excess W atom in non-crystalline Ti$_{38}$B$_{25}$N$_{37}$, relaxed from the largest voids, mean over sites by RPBE on r2SCAN geometries (remark: the same calculation in r2SCAN missed its lab check; a learned potential made the glass; the glass settled further at some sites; single hops understate the barrier to diffusion) -> single-hop diffusion barrier, easiest hop 2.33 eV, E$_{sol}$ at the TS of the minimum-barrier hop (vs. bulk W) 3.27 eV
rearranged form of amorphous Al2O3 with F, after replacing 3.6 O per nm² by 2 F each, removal of one surface atom as AlF3(g), 1.11 nm² cell by rev-vdW-DF2//r2SCAN+rVV10 (remark: not checked against measurements; a rebuilt layer, which a real surface needn't reach; an upper bound; one patch of a glass that a learned potential made) -> energy of removal at the most favourable site found, using surface ligands where any are needed 2.81 eV